A neutral Sc-on-Zn antisite (site 2 of 3) in Sc3Pd2Zn7 [C2/m] (36-atom cell, from the pure elements) was studied in r2SCAN, where its E_form equals 0.35 eV.
Within rev-vdW-DF2, a neutral Te antisite on the Se site in Cd1 Se1 Sn1 Te1 [R3m, rhombohedral] (28-atom supercell, referenced to the pure elements) is found to have an E_form of 0.11 eV.
A neutral Sn-site vacancy in Br1 Cl1 Sn1 [Pnma, orthorhombic] (24-atom supercell, referenced to the pure elements) was studied in r²SCAN+rVV10, where its E_form equals 2.40 eV.
Within r2SCAN, a neutral Ge interstitial in Ge1 Hf1 O8 Ti2 [Pm, monoclinic] (24-atom supercell, referenced to the pure elements) is found to have an E_form of 1.88 eV.
Within PBEsol, a neutral Ge-on-Sn antisite (next to 1 Si and 3 Sn) in Sn3Ge7Si2 [P3m1] (36-atom cell, from the pure elements) is found to have an E_form of -0.33 eV.
Within HSE06, a neutral As-on-Ni antisite in Zr3Ni4Sb2As2 [Fmm2] (33-atom cell, from the pure elements) (remark: doubtful: it includes the strain energy of another functional's geometry) is found to have an E_form of 2.12 eV.
A neutral Ge interstitial in SnGeO4 [C2/m] (36-atom cell, from the pure elements) was studied in HSE06, where its E_form equals -0.06 eV.
Within r2SCAN, a neutral O vacancy (4-fold site) in LiSc2TaO6 [R3] (70-atom cell, from the pure elements) is found to have an E_form of 6.59 eV.
A neutral Cu vacancy in Cu2ZnSnS4 [P-42m] (32-atom cell, from the pure elements) was studied in PET-OMat-S (machine-learned potential), where its E_form equals 0.64 eV.
A neutral Se-on-Ag antisite in AgZnGaSe3 [Cm] (36-atom cell, from the pure elements) was studied in LDA (remark: doubtful: it includes the strain energy of another functional's geometry), where its E_form equals 1.53 eV.
A neutral Ba-site vacancy (site 1 of 2) in Ba3 Nb2 O9 Y1 [P-3m1, trigonal] (30-atom supercell, referenced to the pure elements) was studied in optB88-vdW (remark: doubtful: it includes the strain energy of another functional's geometry), where its E_form equals 3.78 eV.
A neutral Y interstitial in Y3 Zn11 [C2/m, monoclinic] (yttrium-rich, 28 atoms/cell) was studied in BLYP (remark: doubtful: it includes the strain energy of another functional's geometry), where its E_form equals 2.53 eV.